optB88-vdW predicts that orthorhombic ordered NbAs0.5P0.5(010) (Imm2) (5.1-Å-thick slab) has an electron work function of 4.65 eV. PBEsol gives a sheet of ZrSnSe4 (P2/m) (2 layers) an electron work function of 5.84 eV.